First-principles data

In2Ga4P5Sb (Cm), V_Ga⁰ (site 4 of 4), relative to the pure elements, supercell of 36 atoms
functional: PBEsol
formation energy: 3.8 eV

V6CrGe (Pm-3), Ge_Cr⁰, relative to the pure elements, supercell of 32 atoms
functional: r2SCAN
formation energy: -2.0 eV